[r2SCAN meta-GGA] orthorhombic Ca2Au (Cmce), ε_[100] = -0.5%, uniaxial: calculated energy band gap = 0.00 eV